DFT results

4H-carborundum, Hg dopant on a Si site, 4H polytype, charge 0, spin 1, on the hexagonal site of Si, about Cs symmetry, nucleus: Si with 4 C at 1.86 to 1.89 Å, 3.8 Å from the atom with the most spin, mean of 2 alike by HSE06 hybrid DFT → Voronoi atomic spin population ρ 0.010 electrons, s-orbital spin population in the atom's PAW sphere -0.003 electrons, p-orbital spin population in the atom's PAW sphere -0.003 electrons, Nd↑ − Nd↓ in the atom's PAW sphere 0.011 electrons
baddeleyite-type hafnium dioxide, complex formed by a Sc dopant on a Hf site and a C dopant on an O site, charge +2, spin 1/2, on the O site with 3 Hf at a mean 2.08 Å, about C1 symmetry, nucleus: Hf with 6 O at 2.03 to 2.29 Å and 1 C at 2.44 Å, 2.44 Å from the atom with the most spin by HSE06 hybrid DFT → Voronoi atomic spin population ρ 0.052 electrons, s-orbital spin population in the atom's PAW sphere 0.002 electrons, p-orbital spin population in the atom's PAW sphere 0.004 electrons, Nd↑ − Nd↓ in the atom's PAW sphere 0.040 electrons